DFT results

Q: What does DFT-LDA give for W (Im-3m)?
A: The electronic density of states near the Fermi level (within about 0.4 eV) is 0.486 states/eV per atom.

Task: estimate the GGA-PBE result for HfTiNbN3 (#156).
Answer: electronic density of states near the Fermi level (within about 0.4 eV) 0.381 states/eV per atom

Q: What does PBE+SOC give for NbMo3 (#123)?
A: The electronic density of states near the Fermi level (within about 0.4 eV) is 0.560 states/eV per atom.

Q: What does RPBE give for FeWSi2 (#38)?
A: The electronic density of states near the Fermi level (within about 0.4 eV) is 0.607 states/eV per atom, the spin polarization ratio near the Fermi energy is -11.30 % and the largest atomic spin magnetic moment is 1.061 μ_B.

Task: estimate the GGA-PBEsol result for ordered Mo0.5W0.5N (#156) (4:4 superlattice).
Answer: electronic density of states near the Fermi level (within about 0.4 eV) 0.368 states/eV per atom

Q: What does GGA-PBEsol give for In2B2N2SbAs (R3m) (1 + 1 superlattice)?
A: The electronic density of states near the Fermi level (within about 0.4 eV) is 0.086 states/eV per atom.

Task: estimate the GGA-PBEsol result for Ti2TaVMo2 (Pmma) (2 + 2 superlattice).
Answer: electronic density of states near the Fermi level (within about 0.4 eV) 0.883 states/eV per atom

Q: What does GGA-PBEsol give for Au3CuSb4 (#10)?
A: The electronic density of states near the Fermi level (within about 0.4 eV) is 0.422 states/eV per atom.

Q: What does r²SCAN give for ordered Hf0.5Ti0.5Si (#14) (2:2 superlattice)?
A: The electronic density of states near the Fermi level (within about 0.4 eV) is 0.323 states/eV per atom.

Q: What does PBE+D3(BJ) give for SnTeSe (#12)?
A: The electronic density of states near the Fermi level (within about 0.4 eV) is 0.454 states/eV per atom.

Q: What does AM05 give for ordered Zr0.5Ti0.5Ge (#31)?
A: The electronic density of states near the Fermi level (within about 0.4 eV) is 0.406 states/eV per atom.

Q: What does GGA-PBEsol give for IrNiPtCu3 (P3m1) (2 + 2 superlattice)?
A: The electronic density of states near the Fermi level (within about 0.4 eV) is 0.939 states/eV per atom, the spin polarization ratio near the Fermi energy is -16.83 % and the largest atomic spin magnetic moment is 0.598 μ_B.

Q: What does r²SCAN give for NbMoSe2S2 (#8) (1:1 superlattice) (remark: doubtful)?
A: The electronic density of states near the Fermi level (within about 0.4 eV) is 0.427 states/eV per atom.

Task: estimate the GGA-PBEsol result for Co3Ni (Imm2).
Answer: electronic density of states near the Fermi level (within about 0.4 eV) 0.990 states/eV per atom, spin polarization ratio near the Fermi energy -61.23 % and largest atomic spin magnetic moment 1.607 μ_B

Q: What does MS2 give for TaWMo2As2P2 (#6) (1:1 superlattice)?
A: The electronic density of states near the Fermi level (within about 0.4 eV) is 0.462 states/eV per atom.

Task: estimate the GGA-PBEsol result for MnP-type PdGe (Pnma).
Answer: electronic density of states near the Fermi level (within about 0.4 eV) 0.280 states/eV per atom